| formula | space group | functional | atomic volume [Å^3/atom] |
|---|---|---|---|
| VIn15P16 | I-43m | r2SCAN+rVV10 | 25.2 |
| tetragonal AgCd2AlSe4 | #121 | r2SCAN+rVV10 | 26.3 |